First-principles data

## (101) surface of α-cristobalite SiO2 with 4.9 Q³ silanols/nm², band of the O-H stretch of OH bonded to Hf (one mode per cell) at the reacting site after the step Hf-O-H* + AlMe3 → Hf-O-AlMe2* + CH4 (earlier: HfCl4 binds at O-H and loses Cl as HCl, then H2O replaces the grafted group's Cl with OH, releasing HCl (three times)), cell area 1.6 nm²
PBEsol results
remark: not checked against measurements; the product may have lower forms; rough, from few k-points
in-plane IR intensity per cell (x + y): 110 km/mol

## (2×1)-reconstructed Si(100) surface with each dimer atom capped by a single H, band of the skeletal bend at CH bonded to two C and Ru (mixed with the skeletal bend at Ru bonded to five C and two Si; bend of CH bonded to two C and Ru; the higher in wavenumber of 2 such; one mode per cell) at the reacting site after the step Si-H* + Ru(EtCp)(dmpd) → Si-Ru(EtCp)* + Hdmpd (dmpd = 2,4-dimethylpentadienyl), cell area 1.2 nm²
r2SCAN+rVV10 results
remark: not checked against measurements; the product may have lower forms
IR intensity per cell from the dynamic dipole normal to the surface: 0.1 km/mol